Simulation summary

crystal; case; theory; remark; nuclear quadrupole coupling constant C_Q of ⁶⁷Zn [MHz]
indium zinc oxide (amorphous, 1 In per 3 Zn); "Zn atom (bonded to 4 O; 3.80 Å from the defect) at interstitial H (charge +1; as a hydroxyl; nearest metals Zn at 2.3 Å, Zn at 2.4 Å, Zn at 2.5 Å, Zn at 2.8 Å and In at 3.3 Å)"; HSE06 on r²SCAN geometries; "such values missed their lab check; a learned potential made the glass; includes a lasting rearrangement of the glass; the sign means little, as η is near 1"; 25.1